Computed values

DFT (PBEsol) run on TiSe (titanium monoselenide) (space group No. 194), (10-10) face, d_slab = 5.8 Å (remark: doubtful) finished: electronic DOS in a window of about ±0.2 eV centered on the Fermi energy = 0.560 states/eV per atom
DFT (PBEsol) run on ordered Hf0.5Ti0.5C (space group No. 166), (10-10) face, d_slab = 5.5 Å finished: electronic DOS in a window of about ±0.2 eV centered on the Fermi energy = 0.655 states/eV per atom
r²SCAN+SOC run on tantalum tungsten silicide (TaWSi4) (space group No. 65), (010) face, d_slab = 11.9 Å finished: electronic DOS in a window of about ±0.2 eV centered on the Fermi energy = 0.347 states/eV per atom
PBE+D3(BJ) run on LiAuAsCl (space group No. 59), (010) face, d_slab = 14.3 Å finished: electronic DOS in a window of about ±0.2 eV centered on the Fermi energy = 0.158 states/eV per atom
PBE+D3(BJ) run on AuIn4 intermetallic (space group No. 68), (001) face, d_slab = 9.6 Å finished: electronic DOS in a window of about ±0.2 eV centered on the Fermi energy = 0.369 states/eV per atom
DFT (PBE) run on rock-salt indium monotelluride, (001) face, d_slab = 9.4 Å finished: electronic DOS in a window of about ±0.2 eV centered on the Fermi energy = 0.430 states/eV per atom
r²SCAN+D4 run on SrAl4 intermetallic (space group No. 139), (100) face, d_slab = 6.6 Å finished: electronic DOS in a window of about ±0.2 eV centered on the Fermi energy = 0.523 states/eV per atom
DFT (r2SCAN) run on D023 TiAl3 (space group I4/mmm), (100) surface, 3.9 Å film finished: electronic DOS in a window of about ±0.2 eV centered on the Fermi energy = 0.818 states/eV per atom
DFT (PBE) run on PdNiSeTe (space group No. 156), (11-20) face, d_slab = 7.9 Å finished: electronic DOS in a window of about ±0.2 eV centered on the Fermi energy = 0.612 states/eV per atom
DFT (LDA) run on titanium tantalum niobium carbide (TiTa3NbC5) (space group No. 44), (010) face, d_slab = 8.9 Å (remark: doubtful) finished: electronic DOS in a window of about ±0.2 eV centered on the Fermi energy = 0.292 states/eV per atom
DFT (r2SCAN) run on ruthenium iridium silicide (RuIrSi2), (110)-cut slab, thickness ≈ 15 Å, Ni substituted for the outermost Ru finished: electronic DOS in a window of about ±0.2 eV centered on the Fermi energy = 0.488 states/eV per atom
WC run on InP (indium phosphide), (110)-cut slab, approximately 10 Å thick finished: electronic DOS in a window of about ±0.2 eV centered on the Fermi energy = 0.520 states/eV per atom
WC run on CoCu intermetallic (space group No. 10), (001) face, d_slab = 18.2 Å finished: electronic DOS in a window of about ±0.2 eV centered on the Fermi energy = 0.867 states/eV per atom, spin polarization near the Fermi level = -62.86 %, largest atomic spin magnetic moment = 1.688 μ_B
DFT (PBEsol) run on Ni (nickel), (110) face, d_slab = 14.7 Å finished: electronic DOS in a window of about ±0.2 eV centered on the Fermi energy = 1.747 states/eV per atom, spin polarization near the Fermi level = -80.93 %, largest atomic spin magnetic moment = 0.753 μ_B
DFT (PBE) run on B1 indium nitride, (110) face, d_slab = 6.6 Å finished: electronic DOS in a window of about ±0.2 eV centered on the Fermi energy = 0.201 states/eV per atom
DFT (LDA) run on AuSn3 (space group P4/mmm) (remark: doubtful) finished: electronic DOS in a window of about ±0.2 eV centered on the Fermi energy = 0.531 states/eV per atom, ⟨vF⟩ = 9.472 10⁵ m/s
DFT (PBEsol) run on L11 CoPt, (11-20) face, d_slab = 5.3 Å finished: electronic DOS in a window of about ±0.2 eV centered on the Fermi energy = 1.288 states/eV per atom, spin polarization near the Fermi level = -71.37 %, largest atomic spin magnetic moment = 1.999 μ_B
DFT (PBE) run on NbC (niobium monocarbide), (001)-cut slab, thickness ≈ 9 Å, In substituted for the outermost Nb finished: electronic DOS in a window of about ±0.2 eV centered on the Fermi energy = 0.309 states/eV per atom
SCAN run on AgCuAl2 intermetallic (space group No. 99), (110) face, d_slab = 7.9 Å finished: electronic DOS in a window of about ±0.2 eV centered on the Fermi energy = 0.368 states/eV per atom
DFT (PBE) run on Ti2MnCo intermetallic (space group No. 123) (remark: doubtful) finished: electronic DOS in a window of about ±0.2 eV centered on the Fermi energy = 0.469 states/eV per atom, spin polarization near the Fermi level = 12.36 %
PW91 run on CoB, (100) film, about 8 Å thick finished: electronic DOS in a window of about ±0.2 eV centered on the Fermi energy = 0.741 states/eV per atom
WC run on titanium tantalum silicide (TiTaSi2) (space group No. 71), (100) face, d_slab = 3.6 Å (remark: doubtful) finished: electronic DOS in a window of about ±0.2 eV centered on the Fermi energy = 0.967 states/eV per atom
DFT (r2SCAN) run on C40 NbSi2 (space group P6422), (0001) surface, 8.8 Å film finished: electronic DOS in a window of about ±0.2 eV centered on the Fermi energy = 0.711 states/eV per atom
DFT (PBEsol) run on TiW4 (space group C2/m), (100) surface, 12.8 Å film finished: electronic DOS in a window of about ±0.2 eV centered on the Fermi energy = 0.686 states/eV per atom